compound	symmetry	theory	mean interband ε2 from 800 to 2500 nm
Hf2ZrGa4	I4/mmm	r²SCAN	19
Ba3Si4	Immm	r²SCAN	18
tetragonal WNi<sub>4</sub>	I4/m	r²SCAN	44
orthorhombic HfTa<sub>2</sub>Ru	Immm	r²SCAN	24
orthorhombic Sc<sub>4</sub>PtSnO	Cmcm	r²SCAN	26
monoclinic Pd<sub>8</sub>Au<sub>2</sub>Al	C2/m	r²SCAN	52
orthorhombic CoGa<sub>3</sub>	Pnma	r²SCAN	27
orthorhombic La<sub>3</sub>Ir<sub>2</sub>Pd<sub>2</sub>Si<sub>4</sub>	Immm	r²SCAN	27
LaCo2Al5	Immm	r²SCAN	31
orthorhombic Ti<sub>2</sub>MoAl<sub>3</sub>	Cmmm	r²SCAN	36
rhombohedral LaMo<sub>6</sub>Te<sub>8</sub>	R-3	r2SCAN+rVV10	6.6
hexagonal Y<sub>10</sub>Si<sub>3</sub>Sb<sub>3</sub>	P-62m	r²SCAN	19